* Cs3TlSc2Te6 (space group C2/c), (150) surface: r²SCAN surface energy 0.12 J/m²
* GeH$_{3}$N$_{2}$NaO$_{3}$Rb$_{4}$ (space group #15): HSE computed band gap 3.43 eV
* K$_{2}$Na$_{7}$Sb$_{3}$ (space group #164), (10$\bar{1}$1)-oriented surface: r²SCAN surface energy 0.33 J/m²
* CrN$_{3}$O$_{2}$Si$_{2}$ (space group #44): r2SCAN+rVV10 formation energy -1.52 eV per atom
* Ni(OH)F (space group R3m): r2SCAN+U+rVV10 (remark: the magnetic order is undecided) largest atomic moment 1.71 μB, magnetisation 0.00 T, lead of parallel spins over the best other order 0.0 meV per magnetic atom
* Mo3TcO11 (space group Cm): r2SCAN+U magnetic moment 0.00 μB per atom
* CuF$_{6}$KMn (space group #131): r2SCAN+U lead of the best altermagnetic order over the best other -15.5 meV per magnetic atom
* InN$_{2}$Sc$_{2}$ (space group #129): r²SCAN density 5.37 g/cm³, energy above competing phases 17 meV/atom, cohesive energy 5.73 eV/atom, states at Fermi level 0.11 per eV per atom
* FeGaRhV (space group #216): revTPSS formation energy -0.42 eV per atom
* Nb5Ga3 (space group I4/mcm): r²SCAN shear modulus 84 GPa, Young's modulus 218 GPa
* FeInO$_{6}$Re (space group #113): r²SCAN largest atomic moment 3.78 μB, magnetisation 0.00 T, lead of parallel spins over the best other order -6 meV per magnetic atom
* NO$_{5}$Ta (space group #15): r2SCAN+rVV10 volume 12.1 Å³ per atom
* CuGe$_{2}$Sb$_{3}$ (space group #44), nonmagnetic calculation: r2SCAN+rVV10 volume 27.4 Å³ per atom
* Ta(BF4)F4 (space group I-42m): r2SCAN+rVV10 formation energy -3.19 eV per atom
* CuHfO$_{6}$Y$_{2}$ (space group #60): r²SCAN magnetic moment 0.00 μB per atom
* AlCo$_{4}$Fe (space group #12): r²SCAN formation energy -0.20 eV per atom
* Mn2CoRh (space group Immm): r²SCAN bulk modulus 139 GPa
* AuBe (space group P213): r²SCAN top edge of the filled d states -3.56 eV
* HfRhAs (space group Pnma): r²SCAN volume 16.2 Å³ per atom
* eta-Mn$_{3}$N$_{2}$ (space group #139), (001)-oriented surface: r²SCAN surface energy 1.21 J/m²
* W3Al8 (space group C2/m), (31-2) surface: r²SCAN surface energy 1.85 J/m²
* B$_{8}$Co$_{2}$LiNb (space group #38): r²SCAN magnetic moment 0.00 μB per atom
* O$_{6}$SeTe (space group #148): r2SCAN+rVV10 formation energy -0.64 eV per atom
* Cs2Co2O5 (space group Cmcm): r²SCAN density 3.87 g/cm³, energy above competing phases 83 meV/atom, cohesive energy 4.11 eV/atom